DFT results

Q: What does WC give for a neutral Cs-site vacancy in Cs2NiCl5 (cesium nickel chloride) (I4mm) (32-atom simulation cell, with respect to the elemental phases) (remark: doubtful: it includes the strain energy of another functional's geometry)?
A: The energy of formation is 5.4 eV.

Task: estimate the DFT (r2SCAN) result for neutral antisite Y on the W sublattice in NaYCoWO6 (P21) (40 atoms/cell) (remark: doubtful).
Answer: calculated largest eigenvalue gap in the neighborhood of the Fermi level 0.562 eV

Task: estimate the PET-OMat-S (machine-learned potential) result for Pd6SnSb2 (palladium tin antimonide) (P-62m) (remark: without LO-TO splitting).
Answer: highest phonon wavenumber at q = 0 (without LO–TO splitting) 193 cm^-1

Task: estimate the MS-PBEl result for Au2Ag3 (Fdd2) (remark: doubtful: it includes the strain energy of another functional's geometry).
Answer: formation energy from the elements 0.0 eV atom⁻¹

Q: What does hybrid DFT (HSE06) give for Ag2HgGeO2Te2 (C2)?
A: The formation energy from the elements is -0.5 eV atom⁻¹.

Q: What does r²SCAN+rVV10 give for vanadium on the Mo site (next to 6 Se) in NbMo3Se4Te4 (P3m1) (1 out of 9)?
A: The density of states within about 0.4 eV of the Fermi energy is 0.416 states/eV per atom.

Q: What does DFT-PBEsol give for Ge on the Si site (site 2 of 2) in Ti5Si4 (titanium silicide) (P41212) (1 out of 16)?
A: The density of states within about 0.4 eV of the Fermi energy is 0.627 states/eV per atom.

Q: What does MS1 give for NaBa2Ta3O9 (sodium barium tantalum oxide) (P-3m1)?
A: The density of states within about 0.4 eV of the Fermi energy is 0.193 states/eV per atom.

Task: estimate the hybrid DFT (HSE06) result for Ba2AuO2F (R-3m).
Answer: volume 23 Å^3/atom

Q: What does DFT-PBEsol give for Al on the Fe site (next to 8 Fe) in Fe6Co2PtNi intermetallic (P4mm) (8.33% Al substitution)?
A: The lattice constant a is 2.679 Å, the c is 16.14 Å, the average distance from the dopant site to its 8 nearest neighbors is 2.492 Å and the relative change in mean atomic volume is 0.471 %.

Task: estimate the optB88-vdW result for a nanosheet of GeSSe (remark: doubtful).
Answer: ionization potential 4.7 eV

Task: estimate the hybrid DFT (HSE06) result for monazite-type LaAsO4 (P21/c).
Answer: calculated largest eigenvalue gap in the neighborhood of the Fermi level 6.410 eV and calculated ε(lowest unoccupied) − ε(highest occupied) 6.410 eV

Q: What does DFT-PBEsol give for the (110) surface plane of ScIrCoSn intermetallic (F-43m) (film thickness 8.9 Å)?
A: The density of states within about 0.2 eV of the Fermi energy is 0.497 states/eV per atom, the spin polarisation in the vicinity of the Fermi level is 22.69 % and the largest local spin magnetic moment μ_spin is 0.679 μB.

Task: estimate the hybrid DFT (HSE06) result for As on the P site (site 2 of 2) in Ga3NP2 (R3) (1 out of 8).
Answer: calculated largest eigenvalue gap in the neighborhood of the Fermi level 0.330 eV and calculated ε(lowest unoccupied) − ε(highest occupied) 0.330 eV

Q: What does r²SCAN+D3(BJ) give for Sr on the Na site (site 2 of 2) in Na2CdSnS4 (sodium cadmium tin sulfide) (I-4) (1 out of 8) (remark: doubtful)?
A: The total spin moment per cell is 0.441 μB and the largest local spin magnetic moment μ_spin is 0.037 μB.

Q: What does r²SCAN+rVV10 give for Ni4Cu4AlIn5 intermetallic (Amm2)?
A: The density of states within about 0.4 eV of the Fermi energy is 0.378 states/eV per atom.